Simulation summary

1. Hg14CdTe15 in Pm: r2SCAN+rVV10 magnetic moment 0.00 μB per atom
2. γ''-NbNi3 in I4/mmm: r²SCAN magnetic moment 0.00 μB per atom
3. MoGa2 in Fddd: r²SCAN magnetic moment 0.00 μB per atom
4. La4Ga6IF in R3m: r2SCAN+rVV10 magnetic moment 0.00 μB per atom
5. RaIrAl4 intermetallic in Pmma: r²SCAN magnetic moment 0.00 μB per atom
6. SnSb2Te4 in R-3m: r²SCAN magnetic moment 0.00 μB per atom
7. TlLaSc7In7F48 in R3: r2SCAN0 magnetic moment 0.00 μB per atom
8. calcium magnesium telluride Ca3MgTe4 in Cmmm: r²SCAN magnetic moment 0.00 μB per atom